Compound; Symmetry; Case; Method; Result
tetragonal SrIr4Ge6; #121; (100) surface plane, slab: large; r2SCAN meta-GGA; "Ead of H using r²SCAN -0.72 eV; r2SCAN-calculated adsorption energy E_ads for CO -2.25 eV; E_ads(H) − E_ads(CO) (r²SCAN) 1.53 eV"
tetragonal CuNi2O4; #141; (001) surface plane, slab: large; r2SCAN meta-GGA; "Ead of H using r²SCAN -1.45 eV; r2SCAN-calculated adsorption energy E_ads for CH3 0.00 eV; E_ads(H) − E_ads(CH3) (r²SCAN) -1.44 eV"
orthorhombic Zr3TaN2; #63; -; r2SCAN meta-GGA; Ead of H using r²SCAN -1.29 eV
rhombohedral Ta12Al; #166; (01-12) surface plane, slab: large; r2SCAN meta-GGA; Ead of H using r²SCAN -1.09 eV